1. Y₃CuAu₂ [P-3m1]: r²SCAN mean Bader basin volume (Y) 16.0 Å³, mean Bader basin volume (Cu) 23.9 Å³, mean Bader basin volume (Au) 31.3 Å³